Formula & Symmetry & System & Functional & Remark & Surface energy [J/m²] \\
\hline
La$_2$BC(100) surface & C2/m & - & r²SCAN & - & 0.5 \\
orthorhombic dimanganese boride(111) surface & - & - & r²SCAN & - & 2.7 \\
Mg$_{23}$Ba$_6$(100) surface & Fm$\bar{3}$m & - & PBEsol & - & 0.6 \\
Li3MgBeAl7Sb4Te8 & P1 & (120) surface & r2SCAN+rVV10 & - & 0.5 \\
Ti$_{10}$ON$_{10}$(001) surface & P4/mmm & - & r²SCAN & - & 0.9 \\
KScSeS & R3m & (10-11) surface & r2SCAN+rVV10 & - & 0.6 \\
CuAl & Pmma & (100) surface & r²SCAN & - & 0.9 \\
Al$_2$In$_{12}$MnMgLiAs$_{16}$(100) surface & Fmm2 & - & r2SCAN+rVV10 & - & 0.7 \\
GaIn$_5$Pt$_3$Rb(0001) surface & P3m1 & alternate slab termination & r2SCAN+rVV10 & - & 0.5 \\
Pb$_2$RaTeSe$_2$(01$\bar{1}$2) surface & P$\bar{3}$m1 & - & r2SCAN+rVV10 & - & 0.5 \\
NiCdGe$_2$O$_6$(11$\bar{1}$) surface & C2/c & - & r²SCAN & - & 1.0 \\
barite (barium sulfate) & - & (210) surface plane & PBEsol & - & 0.3 \\
Mg$_2$LuSbO$_6$(2$\bar{1}$$\bar{1}$6) surface & R$\bar{3}$ & - & r²SCAN & - & 1.3 \\
InCuBa$_2$S$_4$(103) surface & I$\bar{4}$ & - & r²SCAN & perhaps lowered by a distortion & 0.4 \\
GaCo$_3$Sc$_2$(10$\bar{1}$2) surface & P6$_3$/mmc & - & r²SCAN & - & 1.8 \\
K$_2$SbOF$_5$(10$\bar{1}$3) surface & P3$_1$ & - & r2SCAN+rVV10 & - & 0.3 \\
BeTiSi(101) surface & Pnma & - & r²SCAN & - & 2.1 \\
Mg$_3$Se$_2$S(01$\bar{1}$2) surface & P$\bar{3}$m1 & - & r2SCAN+rVV10 & - & 0.6 \\
Al$_2$Ag$_2$Te$_3$Se(20$\bar{1}$) surface & C2 & - & r2SCAN+rVV10 & - & 0.5 \\
Zr$_{19}$N$_{20}$(0001) surface & P$\bar{3}$m1 & - & r²SCAN & - & 0.2 \\
AlRe$_2$Mo(331) surface & Fm$\bar{3}$m & - & r²SCAN & - & 3.0 \\
MgBe$_2$P$_2$O$_8$(100) surface & P2$_1$/c & - & r²SCAN & - & 0.7 \\
AlBiS$_2$(001) surface & P2/c & - & r²SCAN & - & 0.3 \\
TiTa3Re4 & R-3m & (0001) surface & r²SCAN & - & 3.7 \\